First-principles data

Within ωB97M-V/SMD//B3LYP-D4 with 12 explicit outer waters, C<sub>6</sub>H<sub>12</sub>NO<sub>4</sub>⁻ in water (singlet, protonated at alcohol O ×2; ligand, in any protonation state: bicinate) is found to have a mean total intrinsic atomic orbital (IAO) charge of the outer-shell waters of -0.49 e. an isolated Pd⁰–Ag⁰ atom pair (lowest electronic state found, relative to the separate atoms) was studied in scalar-relativistic LDA (remark: not checked against measurements), where its energy relative to the separated atoms at R = 0.8 Å equals 580.3 eV, its energy relative to the separated atoms at R = 0.9 Å equals 353.0 eV, its energy relative to the separated atoms at R = 1 Å equals 224.6 eV, its energy relative to the separated atoms at R = 1.1 Å equals 144.6 eV, its energy relative to the separated atoms at R = 1.2 Å equals 93.48 eV and its energy relative to the separated atoms at R = 1.3 Å equals 59.66 eV. Within scalar-relativistic ωB97M-V, an isolated pair of neutral Li and Mg atoms (lowest electronic state found, classical scattering by the repulsive part of the potential, by centre-of-mass energy) (remark: not checked against measurements) is found to have a diffusion cross section at 100 eV of 1.31 Å², a diffusion cross section at 300 eV of 0.593 Å², a diffusion cross section at 1000 eV of 0.184 Å² and a diffusion cross section at 3000 eV of 0.0558 Å². tetragonal (P42/nmc) Hf<sub>0.5</sub>Zr<sub>0.5</sub>O<sub>2</sub> co-doped with 3.12 at.% Gd and 3.12 at.% Ta (cation basis) (stress-free, one quasi-random Hf15Zr15GdTaO64 cell) was studied in r²SCAN+rVV10 (remark: the cell is held, and may deform if free), where its Born effective charge Z* of Gd (average) equals 4.04 e, its Born effective charge Z* of Hf (average) equals 5.33 e, its Born effective charge Z* of Zr (average) equals 5.41 e, its Born effective charge Z* of Ta (average) equals 6.12 e and its Born effective charge Z* of O (average) equals -2.67 e. An In atom (with a share of the trapped electrons; neighbours O at 2.07, 2.09 and 2.21 Å; nearest metal Zn at 2.63 Å; 1.83 Å from the defect) at an O vacancy holding one H (charge -1; as H on metal; the missing O was bonded to 2 In, 1 Ga and 1 Zn; nearest metals Zn at 1.8 Å, In at 1.8 Å, Ga at 1.9 Å, In at 2.7 Å and Ga at 3.3 Å) in amorphous InGaZnO4 (cooled at 270 K/ps) was studied in r²SCAN (remark: a learned potential made the glass; it may ionize in a larger cell; metals trap two of the electrons, and in HSE06 such forms are almost never as stable as charge +1; includes a lasting rearrangement of the glass), where its sphere-projected s population difference for the same atom (defective minus defect-free) equals 0.23. The reaction SiMe3(NHSiMe3) → C6H18NSi2* + H* (by C-H scission; SiMe3(NHSiMe3) = hexamethyldisilazane) on bare Ru(0001) (1.01 nm² cell, gas at 10 Pa) was studied in transition-state theory on r²SCAN+rVV10 (remark: this method missed its lab check on sticking probabilities; with estimated vibrations), where its Arrhenius activation energy of the reaction from the adsorbed state at 250 °C equals 0.16 eV, its log10 of the forward prefactor in s⁻¹ at 250 °C, with the adsorbed state as the initial state equals 10.6, its log10 of the first-order rate constant for reaction of the adsorbed species, in s⁻¹, at 250 °C equals 9.1, its log10(k<sub>rev</sub>/s⁻¹) at 250 °C equals 0.0 and its log10 of the reactive uptake coefficient at 250 °C equals 0.0. Within HISS, a Na<sub>Hf</sub> center in baddeleyite-type HfO<sub>2</sub> (net spin 1 μB at charge 0 and 0 μB at charge -1, in a metastable form at charge -1) (remark: this method missed its lab check) is found to have an acceptor ionization energy (0/1-) of 2.07 eV and a (0/1-) charge transition level below the CBM of 4.50 eV. Within ωB97M-V//r²SCAN+rVV10, the reaction N-SiCl3* + N2H4 → N-SiCl2(NHNH2)* + HCl (co-reactant's ligand exchange; following N-H* + SiCl4 → N-SiCl3* + HCl; the grafted Si is bonded to one NH of the surface) on β-Si3N4(0001) with 6.0 NH2 and 6.0 NH per nm² (1.50 nm² cell) (remark: r2SCAN+rVV10 missed its lab check on barriers) is found to have an E<sub>a</sub> (relative to the adsorbed state) of 0.71 eV and a transition state energy with respect to the isolated reactants of 0.11 eV. Within rev-vdW-DF2//r²SCAN+rVV10, SiH4 adsorbed on fluorinated α-Al2O3(0001), with 5.1 terminal F and 5.1 bridging F per nm² (coverage 0.73 per nm², intact) (remark: not checked against measurements) is found to have an E<sub>ads</sub> (negative for stable adsorption) of -0.25 eV. Within r²SCAN+rVV10//rev-vdW-DF2, the decomposition of an adsorbed C6 chain to adsorbed CCCCC and a carbon adatom on the (110) surface of molybdenum (chain-C6: a chain of bare carbon atoms) (remark: the same calculation in rev-vdW-DF2 missed its lab check) is found to have a reaction barrier measured from the adsorbed reactant of 1.62 eV. A Zn atom (bonded to 4 O; 2.78 Å from the defect) at an O vacancy holding one H (charge -1; as H on metal; the missing O was bonded to 2 In and 2 Zn; nearest metals In at 1.6 Å, In at 1.9 Å, In at 2.5 Å, Zn at 2.5 Å and Zn at 2.8 Å) in amorphous mixed oxide of indium, gallium and zinc in the atomic proportions 5:1:6 was studied in r²SCAN (remark: such values missed their lab check; a learned potential made the glass; it may ionize in a larger cell; metals trap two of the electrons, and in HSE06 such forms are almost never as stable as charge +1; includes a lasting rearrangement of the glass), where its ⁶⁷Zn quadrupolar coupling constant C_Q equals 29.3 MHz and its quadrupolar asymmetry parameter η<sub>Q</sub> equals 0.79. the transition state of the gas-phase ligand exchange Ru(C2H5)Cp(CO)2 + SiH2Cl2 → RuHCp(CO)2 + SiHCl2CH2CH3 (singlet path) was studied in ωB97X-D3(BJ), where its Si···C separation in the nascent bond equals 2.14 Å and its Mayer bond order between the bond-forming Si and C atoms equals 0.60. MoO2Cl2 adsorbed on a full inhibitor layer of butylphosphonic acid (bound by BuPO3H2 → PC4H10O3* + ½ H2; 5.4 per nm²) on bare Cu(111) (1.48 nm² cell) was studied in optB88-vdW//r²SCAN+rVV10 (remark: not checked against measurements), where its adsorption energy of the intact molecule, negative when bound equals -0.42 eV. a slab model of the monoclinic Hf<sub>0.5</sub>Zr<sub>0.5</sub>O<sub>2</sub> (110) surface (P21/c, free-standing, 8 cation layers) (Hf and Zr in alternate planes, with 1 × (O replaced by 2 F) on each face per 38 Å² cell) was studied in r²SCAN+rVV10 (remark: not checked against measurements; the k-mesh can miss a band edge), where its bulk-based electron affinity of the surface with the higher vacuum level equals 4.09 eV and its EA (bulk band edge, lower-vacuum-level surface) equals 4.04 eV. the reactant complex of the gas-phase reaction HfCpCl3 + Si(NH2)4 → Hf(NHSi(NH2)3)CpCl2 + HCl (singlet; second reactant: a molecular model of an amino group; surface modeled: silicon nitride) was studied in PW6B95-D3(BJ)//ωB97X-D3(BJ) (remark: not checked against measurements), where its ΔH(298 K) relative to separated reactants equals -133.2 kJ mol⁻¹. Within CCSD(T)//PBE0-D3(BJ), the gas-phase reaction SiCl3(NHEt) → SiHCl3 + HN=CHMe (remark: not checked against measurements) is found to have an enthalpy change of the reaction at 298 K of 161.7 kJ mol⁻¹. Within ωB97M-V/SMD//B3LYP-D4, the aqueous cleavage of the Si-O bond of Si(OSiH3)2F-OSiH3 (a cluster model of SiO2) by F⁻ with NH4⁺ (3 further explicit waters, etchant at 1 mol/L, its parts already together, associative path) (remark: this method missed its lab check) is found to have a ΔG‡(25 °C, largest rise from reactants or any earlier minimum) of 70.7 kJ mol⁻¹ and a common logarithm of the transition-state theory (TST) rate per bond per second with 1 molar pre-associated etchant at 25 °C of 0.4. S on O's site in β-Ga2O3 (space group C2/m) (charge 0, on the O site with 3 Ga at 1.84 to 1.94 Å, atom: O with 3 Ga at 1.85 to 1.95 Å, 2.8 Å from the defect) was studied in PBEsol ΔSCF on r²SCAN geometries (remark: such values missed their lab check), where its O 1s binding energy shift with respect to the corresponding site in the pristine bulk equals -0.15 eV and its O 1s core-level binding energy shift relative to the average over O sites in the perfect crystal equals -0.37 eV. A Zn atom (bonded to 4 O; 2.49 Å from the defect) at an O vacancy (charge +2; the missing O was bonded to 4 Zn; nearest metals Zn at 2.4 Å, Zn at 2.5 Å, Zn at 2.5 Å, Zn at 2.6 Å and Zn at 2.8 Å) in a-In-Zn-O (cation ratio In:Zn = 1:3) was studied in LAK on r²SCAN geometries (remark: such values missed their lab check; a learned potential made the glass), where its ⁶⁷Zn quadrupolar coupling constant C_Q equals 43.9 MHz. A Co<sub>C</sub> center in C (space group #227) (in its lowest form at each charge) was studied in DD-r²SCAN, where its (1+/0) charge transition level above the VBM equals 2.00 eV, its pressure derivative of the (+1/0) level position above the valence-band maximum equals 4 meV/GPa and its pressure coefficient of E<sub>C</sub> − ε(+1/0) equals 2 meV/GPa. Within PBE0-D3(BJ), the gas-phase reaction TiF(NMe2)3 → Ti(NMe2)3 + F is found to have a d<sub>reactant</sub>(Ti-F), leaving ligand of 1.807 Å, a Σ(Wiberg-Mayer bond orders) to the leaving ligand of 0.71, a relaxed force constant of the bond that breaks of 344 N/m, a sum of Bader atomic charges over the leaving ligand in the reactant of -0.72 e and a vertical electronic dissociation energy (unrelaxed fragments) of 642 kJ mol⁻¹. Within a collision-limit estimate on ωB97M-V//PBE0-D3(BJ), the gas-phase reaction TiCl3(OEt) → TiCl2(OEt) + Cl (remark: not checked against measurements) is found to have a log₁₀ of the upper-bound high-pressure-limit rate coefficient in s⁻¹ at 200 °C of -23.5, a log₁₀ of the upper-bound high-pressure-limit rate coefficient in s⁻¹ at 300 °C of -16.4 and a log₁₀ of the upper-bound high-pressure-limit rate coefficient in s⁻¹ at 400 °C of -11.4. An F atom (in F5Mo; bonded to Mo, and to Rh of the surface; F-Mo 2.04 Å, F-surface Rh 2.23 Å; one of 2 alike) of the adsorbed product of the step MoF6 → MoF5* + F* on bare Rh(111) (coverage 1.01 per nm²) was studied in RPBE ΔSCF on r²SCAN+rVV10 geometries (remark: not checked against measurements; the product may have lower forms), where its chemical shift of the fluorine 1s binding energy relative to fluorine bonded to molybdenum in MoF<sub>6</sub> vapour, corrected by adding the work function of the adsorbate-free surface equals -4.75 eV. Within a collision-limit estimate on CCSD(T)//PBE0-D3(BJ) with Lindemann falloff, the gas-phase reaction cyclo[C(CH2CH3)CH2CH2CHCHCH] → cyclo[C(CH2)CH2CH2CHCHCH] + CH3 (remark: not checked against measurements) is found to have a common logarithm of an upper bound to k in s⁻¹ at 300 °C, N<sub>2</sub> bath gas at 100 Pa of -7.1. a 6-atom niobium nucleus on the surface of monolayer WSe<sub>2</sub> (lowest flat-lying form) was studied in r²SCAN+rVV10, where its smallest Nb-Nb separation within the cluster equals 2.19 Å, its closest contact with a surface Se atom equals 2.66 Å, its overall charge state of the cluster from Bader charge analysis equals 1.29 e, its m<sub>s</sub> of the cluster (Hirshfeld, net) equals 0.1 Bohr magnetons and its E<sub>adh</sub> (vs. isolated cluster at its as-adsorbed geometry, positive if bound) equals 4.26 eV. Within a collision-limit estimate on r²SCAN-D4//PBE0-D3(BJ), the gas-phase reaction AlMe2Ph → AlMe2 + Ph (remark: not checked against measurements) is found to have a log₁₀ of the upper-bound high-pressure-limit rate coefficient in s⁻¹ at 200 °C of -20.9, a log₁₀ of the upper-bound high-pressure-limit rate coefficient in s⁻¹ at 300 °C of -13.9 and a log₁₀ of the upper-bound high-pressure-limit rate coefficient in s⁻¹ at 400 °C of -9.0. Within optB88-vdW//rev-vdW-DF2, the reaction Al(N(CH3)2)(C2H5)2* → Al(N(CH3)2)(C2H5)* + C2H5* on Al-terminated Al3Ta(110) (remark: this method puts whole depositions too far uphill) is found to have an energy change of the surface reaction, each species adsorbed on its own of 0.05 eV. A C atom (in C3H9Si; bonded to 3 H and Si; one of 3 alike) of reacted SiHMe3 (split into C3H9Si (on Co) and H (on Co)) on bare Co(0001) surface (coverage 1.19 per nm²) was studied in r²SCAN ΔSCF on r²SCAN+rVV10 geometries (remark: not checked against measurements; other products may be lower), where its core-level C 1s binding-energy shift (relative to C bonded to 3 H and Si in gaseous SiHMe3, after adding the adsorbate-free surface's work function) equals -1.51 eV, its initial-state part of the C 1s shift (relative to C bonded to 3 H and Si in gaseous SiHMe3, after adding the adsorbate-free surface's work function) equals 0.88 eV and its final-state (screening) part of the C 1s shift (relative to C bonded to 3 H and Si in gaseous SiHMe3, after adding the adsorbate-free surface's work function) equals -2.39 eV. The reaction Mo(NtBu)2(NMe2)2 → C12H29MoN4* + H* (by C-H scission, with the H going to the surface's N; Mo(NtBu)2(NMe2)2 = bis(tert-butylimido)bis(dimethylamido)molybdenum) on clean TiN (100) facet (1.78 nm² cell, gas at 10 Pa) was studied in transition-state theory on optB88-vdW//r²SCAN+rVV10 (remark: r2SCAN+rVV10 missed its lab check on sticking probabilities; other bonds change too; the product can fall back, so it assumes a further step that takes 1 s; the product is barely a minimum; with estimated vibrations), where its log10(r<sub>net</sub> / s⁻¹) per site at 150 °C, competing reactions neglected equals -20.2, its log10(r<sub>net</sub> / s⁻¹) per site at 250 °C, competing reactions neglected equals -16.0, its log10(r<sub>net</sub> / s⁻¹) per site at 350 °C, competing reactions neglected equals -13.1 and its log10(r<sub>net</sub> / s⁻¹) per site at 450 °C, competing reactions neglected equals -11.1. Within RPBE-D3//r²SCAN+rVV10, SiMe3F adsorbed on bare anatase TiO2(101) (coverage 0.86 per nm², reacted: split into SiC3H9 (on O) and F (on Ti), 1 Si-F bond opened) (remark: not checked against measurements; other products may be lower) is found to have an adsorption energy of the reacted state relative to the gas-phase molecule (negative if exothermic) of -1.03 eV. Within r²SCAN+rVV10, the 180° domain wall on (31-40) in wurtzite AlN (an IDB* with a kink every 3½ cells, whose step moves those kinks, at +5% biaxial strain across the polar axis) (remark: not checked against measurements; small changes of the gap are unreliable) is found to have a calculated band-gap energy (of a single domain, on the supercell's k-mesh) of 3.86 eV, a calculated band-gap energy (with the walls, on the supercell's k-mesh) of 3.78 eV, a VBM energy measured from the VBM of a single domain of 0.06 eV and a conduction band edge energy referenced to the single-domain conduction band edge of -0.03 eV. Within r²SCAN+rVV10, layered hexagonal AlN alloyed with Er (33.3% of the cation sublattice), flat layers imposed (stress-free, one quasi-random Al32Er16N48 cell) is found to have a mean q<sub>B</sub>(Al) of 2.49 e, a mean q<sub>B</sub>(Er) of 1.89 e and a mean q<sub>B</sub>(N) of -2.29 e.